Calculated properties

[r2SCAN ΔSCF on r2SCAN+rVV10 geometries] (0001) face of ruthenium with 25% of its hcp hollows filled by oxygen in a 2×2 superstructure, I atom (in ITi; bonded to Ti) of reacted TiI4 (split into ITi (on O and Ru) and 3 × I (on Ru)), coverage 0.99 per nm² (remark: its lab check passed, but had no case like this; other products may be lower): core-level I 3d5/2 binding energy (from the Fermi level, calibrated to one measured line) = 619.00 eV
[LAK] La-substituted Hf site in an a-HfO₂ stack with W(110) electrodes on both sides and 6.2 more O per square nanometre, 2.7 Å from the electrode's outer plane at interface 1, at a site bonded to 7 O, 8.8×10¹³ per cm² (remark: one site in one model; includes a wider rearrangement of the stack; another form of the defect shifts it differently; only its sign was checked against measurements): shift of the electron barrier (positive if the effective work function rises) = 0.51 eV
[ωB97X-D3(BJ)] gaseous HfF4(AsH3)⁻, doublet, anion of: (arsine)tetrafluorohafnium: Hirshfeld charge on the Hf atom = 0.58 e, least positive Hirshfeld charge on one F atom = -0.34 e, most positive Hirshfeld charge on one F atom = -0.33 e, Hirshfeld charge on the arsine ligand = -0.23 e, Hirshfeld spin population on the Hf atom = 0.38, lowest Hirshfeld spin population on one F atom = 0.01
[ωB97M-V//PBE0-D3(BJ)] gas-phase reaction Ir(CH2CHCHCH2)Cp → Ir(CH2CHCHCH)Cp + H (remark: not checked against measurements): reaction enthalpy at 298 K = 416.2 kJ/mol
[r2SCAN+rVV10//rev-vdW-DF2] formation of TiN* and H* from adsorbed Ti(NH) on (100)-oriented TiN with N/Ti surface termination (remark: this method puts whole depositions too far uphill): reaction energy (each species adsorbed separately) = 0.46 eV
[r2SCAN ΔSCF] amorphous HfO₂ MIM capacitor with Ru(0001) electrodes, O atom (bonded to 4 Hf at 2.18 to 2.33 Å; 2.2 Å from the defect's centre; 4.6 Å into the amorphous HfO2 from the electrode's outer plane) at an O vacancy (3.3 Å into the amorphous HfO2 from the electrode's outer plane) in a stack (remark: atoms' shifts narrowly missed their lab check; one small model of the interface; the stack has a lower, rebuilt form): core-level O 1s binding-energy shift (relative to the same atom without the defect) = 0.34 eV
[r2SCAN+rVV10] amorphous SiO₂ surface with an OH density of 4.1 nm⁻², inhibitor layer of phenol (bound by phenol + OH* → C6H5O* + H2O), 1.45 nm² cell, 0.7 molecules per nm² (remark: one patch of a glass that a learned potential made; the slab has a lower form; this layer may not form): mean length of the O-Si bonds to the surface = 1.62 Å, mean Bader charge of a molecule's largest adsorbed fragment = -0.80 e, change in the cell's dipole moment from the uninhibited surface (positive if its positive end points outward) = 0.04 e Å
[ωB97M-V/SMD//B3LYP-D4] second intermediate in the aqueous oxidation of the Si-Si bond of Si(OSiH3)(SiH3)2-SiH3 (a cluster model of silicon under its native oxide) by HO2⁻, 3 further explicit waters, etchant at 1 mol/L, multistep oxidation; at this point: adduct: Si-Si Wiberg bond order (bond to the leaving group) = 0.94, intrinsic atomic orbital charge on the central Si = 0.57 e, intrinsic atomic orbital charge on the leaving Si = 0.35 e
[HSE] diamond cubic Si [Fd-3m], As on Si's site next to Zn on Si's site, charge 0, spin 1/2, about Cs symmetry, nucleus: As with 3 Si at 2.39 Å and 1 Zn at 2.45 Å, part of the defect, 3.93 Å from the atom with the most spin (remark: the isotropic part lacks core polarization; in a test radical the isotropic part was over 25% off the all-electron value): principal ⁷⁵As hyperfine value (smallest in size) = -17.6 MHz, principal ⁷⁵As hyperfine value (middle in size) = -23.2 MHz, principal ⁷⁵As hyperfine value (largest in size) = -24.7 MHz
[r2SCAN on rescaled PBEsol geometries] CoAl [Pm-3m], free-standing 1.2 nm thick (110) film, 6 atomic layers (remark: not checked against measurements): excess energy over the bulk crystal (0 K) = 0.286 eV/atom, excess energy per nominal surface area (0 K) = 2.44 J/m²
[binary-encounter-Bethe (BEB) theory on Hartree-Fock orbitals with an ωB97M-V threshold] gaseous RuO2Cl2, name: dichlorodioxoruthenium (remark: not checked against measurements; its ionization threshold is unsure; Hartree-Fock's electronic state may differ from DFT's): total electron-impact ionization cross section at 12 eV = 0.284 Å², total electron-impact ionization cross section at 15 eV = 1.22 Å², total electron-impact ionization cross section at 20 eV = 3.67 Å², total electron-impact ionization cross section at 30 eV = 7.57 Å², total electron-impact ionization cross section at 50 eV = 11.1 Å², total electron-impact ionization cross section at 70 eV = 12.1 Å²
[PBE0-D3(BJ)//ωB97X-D3(BJ)] gas-phase dissociative ionization e⁻ + InMe2(CF3) → InMe2⁺ + CF3 + 2 e⁻ (remark: not checked against measurements): thermochemical threshold energy at 0 K = 8.44 eV
[r²SCAN] substitutional N on the O site in amorphous Ga-Zn-O (Ga:Zn = 2:1), at an O site originally bonded to Ga at 1.83 Å, Ga at 1.94 Å, Zn at 2.09 Å (remark: a learned potential made the glass; not checked against measurements, and a related check on crystals missed; a single hole may be bound too weakly; one site in one model; includes a lasting rearrangement of the glass): effective correlation energy U = 0.59 eV
[r2SCAN+rVV10] rutile TiO2 with 2 La for Ti and 2 F for O in 8 formula units, lowest arrangement found, stress-free, space group P1, the ideal rutile cell's axes a ≤ b (remark: not checked against measurements; the rutile cell is partly reconstructed): lattice constant a = 5.163 Å, lattice constant b = 5.184 Å, lattice constant c = 2.995 Å, volume per formula unit = 38.93 Å³, largest deviation of a cell angle from 90° = 13.4 degrees
[DFT-LDA] wurtzite Al0.67Sc0.33N with Zn on 8.33% of the cation sites and O on 8.33% of the anion sites, stress-free, one quasi-random Al28Sc16Zn4N44O4 cell: longitudinal sound speed along c at open circuit = 8.06 km/s
[r2SCAN+rVV10] gaseous silicon difluoride (SiF2), F atom (bonded to Si; one of 2 alike), isolated molecule: bond length F-Si = 1.60 Å
[ωB97X-D3(BJ)] gas-phase reaction HfCpCl3 + cyclo[OSiH2OSiH2OSiH2OSiH2] → Hf(OSiH2OSiH2OSiH2OSiH2Cl)CpCl2, second reactant: a molecular model of a siloxane ring of four Si; surface modeled: silica: Hf-Cl distance (broken bond, in the product) = 5.39 Å, Hf-Cl Mayer bond order (broken bond, in the product) = 0.00, Hf-O distance (new bond in the product) = 1.94 Å, Hf-O Mayer bond order (new bond in the product) = 1.01, Si-Cl distance (new bond in the product) = 2.06 Å, Si-Cl Mayer bond order (new bond in the product) = 1.10
[PBEsol on r2SCAN+rVV10 geometries] proton bound to O at the 180° domain wall on (100) in tetragonal PbTiO3, with a and b clamped to SrTiO3, charge +1, defect at (0, 0.5, 0.5) of the non-polar parent's cell, one defect per 65 Å² of wall, wall moving held flat (remark: not checked against measurements): barrier for the same area of wall without the defect = 0.317 eV
[optB88-vdW//r2SCAN+rVV10] clean W(110), Si2Cl6 adsorbed on a full inhibitor layer of butanethiol (bound by BuSH → C4H9* + S* + ½ H2; 2.7 per nm²), less one molecule per cell,, 1.48 nm² cell (remark: not checked against measurements): molecular adsorption energy (negative if bound) = -0.88 eV
[r²SCAN] interfacial O at coincident Ru(0001)/3C-SiC(111) (Si-terminated), substituting for Ru 0.4 Å from the interface plane, one solute atom per 0.76 nm², matched at 4:3 surface cells, rotated by 30°, SiC strained by 1.4% and 1.4% (remark: not checked against measurements; an idealized interface, with no sites tried inside the SiC; the solute relaxes over 1 Å off that site): segregation energy from an interstitial site in bulk Ru (negative if bound) = -2.30 eV
[HSE06-D3//r2SCAN+rVV10] NO adsorbed on bare rutile TiO2(110), coverage 0.87 per nm², intact (remark: not checked against measurements; depends on the slab's thickness): adsorption energy (negative if bound) = -0.47 eV
[HSE06 ΔSCF on r2SCAN geometries] a-InGaZnO (In:Ga:Zn = 1:1:4), Ga atom (with a share of the trapped electrons; neighbours O at 1.84, 1.86 and 1.90 Å; nearest metal Zn at 2.51 Å; 1.63 Å from the defect) at an O vacancy (charge 0; the missing O was bonded to 1 Ga and 2 Zn; nearest metals Zn at 1.5 Å, Ga at 1.6 Å, Zn at 1.8 Å, Zn at 3.4 Å and In at 3.6 Å) (remark: not checked against measurements; a learned potential made the glass): core-level Ga 2p binding-energy shift (relative to its element's mean in the defect-free film) = -0.66 eV
[HSE06+rVV10 on r2SCAN+rVV10 geometries] one Na atom on free-standing pristine monolayer 1H-WSe2 (remark: the same calculation in r2SCAN+rVV10 missed its lab check): binding energy (at its deepest site, against the free atom, positive if bound) = 0.73 eV, energy relative to the free atom (at the transition state for passing through) = 5.35 eV
[CCSD(T)//ωB97X-D3(BJ)] the gas-phase dissociation GeMe2(OMe) → GeMe(OMe) + CH3 (remark: not checked against measurements): bond dissociation energy at 0 K = 1.52 eV
[optB88-vdW//rev-vdW-DF2] reaction 2 NiCp(NO)(g) + SiCl4(g) + 8 H2(g) → Ni2Si(s) + 2 CpH(g) + 4 HCl(g) + 2 NH3(g) + 2 H2O(g) (remark: this method missed its lab check, putting depositions too far uphill): electronic reaction energy = -4.64 eV, reaction free energy with each gas at 1 bar (200 °C) = -3.68 eV, reaction free energy with each gas at 1 bar (300 °C) = -3.70 eV, reaction free energy with each gas at 1 bar (400 °C) = -3.70 eV
[scalar-relativistic CCSD(T)] neutral Cs atom interacting with a neutral La atom in vacuum, lowest electronic state found, relative to the separate atoms (remark: not checked against measurements): interaction energy (1.5 Å apart) = 69.39 eV, interaction energy (1.6 Å apart) = 49.51 eV, interaction energy (1.8 Å apart) = 25.81 eV, interaction energy (2 Å apart) = 13.42 eV, interaction energy (2.2 Å apart) = 6.748 eV, interaction energy (2.4 Å apart) = 3.206 eV
[r2SCAN+rVV10 with HSE06 band edges] alpha-GeTe [R3m], Li on Ge's site, in the growth that favours it most, with chemical potentials relative to the elements of -1.77 eV for Li and 0 eV for Ge (remark: not checked against measurements): formation energy with Fermi level at valence band top (charge -1) = 0.13 eV, formation energy with Fermi level in mid gap = -0.23 eV
[LC-ωPBE-D3(BJ)/SMD//B3LYP-D4] oxidation by aqueous H₂O₂ of the Ge–H bond in SiGe modeled as a Ge(SiH₃)F₂–H cluster, 3 further explicit waters, etchant at 1 mol/L, multistep oxidation (remark: this method missed its lab check; ωB97M-V's barriers for Ge and SiGe are far above those from measured etch rates): Gibbs energy barrier at 25 °C (largest rise from the reactants or any minimum reached first) = 154.0 kJ/mol, log10 of the Eyring rate per bond in s⁻¹ (25 °C, 1 mol/L of etchant) = -14.2
[r2SCAN+rVV10] wurtzite ZnO with Ca on 8.33% of the cation sites, (0001) film at +1% biaxial strain, one quasi-random Zn44Ca4O48 cell: mean Bader charge of Zn = 1.28 e, mean Bader charge of Ca = 1.54 e, mean Bader charge of O = -1.30 e
[ωB97M-V//ωB97X-D3(BJ)] gas-phase dissociative electron attachment e⁻ + RuCpCl(CO)2 → RuCp(CO)2⁻ + Cl (remark: not checked against measurements): thermochemical threshold energy at 0 K = 1.65 eV
[HSE] interstitial O in amorphous In-Ga oxide (In:Ga = 3:1), at a site where it rests at charge 0 as a peroxide ion, with O bonded to In at 2.23 Å, In at 2.24 Å, and O bonded to In at 2.07 Å, In at 2.17 Å (remark: a learned potential made the glass; not checked against measurements, and a related check on crystals missed; one site in one model): transition level above valence band (0/-2) = 1.61 eV
[a mean-field microkinetic model on optB88-vdW//rev-vdW-DF2 (worse than guessing on published processes)] thermal atomic layer deposition of rhodium on the Rh(111) surface from Rh(Me-amd)(CO)₂ and HCOOH, doses: 10 Pa for 2 s then 100 Pa for 10 s, with 5 s purges, Me-amd: N,N'-dimethylacetamidinate (remark: this model missed its lab check; the model has no sink for the precursor's carbon, so any that stays limits growth; unlimited, CVD-like growth from an endless supply of gas, with solid C favoured): net Rh growth per cycle (300 °C) = 2.1 atoms/nm², net Rh growth per cycle (400 °C) = 36 atoms/nm²